We ran PET-OMat-S (machine-learned potential) on Al3Ga5P4As4 (P-1) (remark: doubtful: the cell and its end members may not have kept one structure) and found that its formation energy referenced to the C2/m phases of Al$_{2}$PAs and Ga$_{2}$PAs is 7.833 meV/atom.